model SiOCH: methylated a-SiO₂, 2.8 Si-CH₃ nm⁻², 1.4 OH nm⁻², reaction SiMe3(NHSiMe3) → hmds* + H* (by N-H scission, opening one of the surface's Si-O bonds; SiMe3(NHSiMe3) = hexamethyldisilazane), 1.45 nm² cell, gas at 10 Pa
functional: transition-state theory on ωB97M-V//r²SCAN+rVV10
remark: r2SCAN+rVV10 missed its lab check on sticking probabilities; a higher saddle may lie on the way; one patch of a glass that a learned potential made; the product can fall back, so it assumes a further step that takes 1 s; the saddle may be that of another motion; the slab may have a lower form; with estimated vibrations
log10 of the net rate per site in s⁻¹, ignoring competing reactions (150 °C): -27.9
log10 of the net rate per site in s⁻¹, ignoring competing reactions (250 °C): -25.7
log10 of the net rate per site in s⁻¹, ignoring competing reactions (350 °C): -24.2
log10 of the net rate per site in s⁻¹, ignoring competing reactions (450 °C): -23.1